Simulation summary

Within r2SCAN meta-GGA, Mg4VO5 (I4/m) is found to have an average volume per atom of 9.5 Å3/atom.
Pd13Ga2 (C2/m) was studied in r2SCAN meta-GGA, where its computed Eg equals 0.00 eV.
Within r2SCAN meta-GGA, Cs2CoO3 (Cmce) is found to have a bulk modulus of 31 GPa.
Within r2SCAN meta-GGA, Ag6ZnSn (Amm2) is found to have a magnetic moment of 0.00 μB per atom.